CuGeSeTe (P4/mmm, #123) | PET-OMat-S (machine-learned potential) | energy of formation -0.05 eV per atom
Rb2TaCl6 (Fm-3m) | WC | density of states at the Fermi level 1.333 states/eV per atom
BaTi2SnO6 (Fm-3m, #225) | MACE-MPA-0 (machine-learned potential) | bulk modulus 176 GPa
ScSb3Se2Te4, sheet, +4.8% uniaxial strain in its plane, at right angles to a shortest lattice vector | HSE06 (remark: doubtful) | ionization potential 5.27 eV